First-principles data

Q: What does PBEsol give for AlBN$_3$Sc (space group #156)?
A: The lowest optical phonon at the zone centre (negative if imaginary) is -37.14 cm⁻¹ and the mean electronic relative permittivity is 6.156.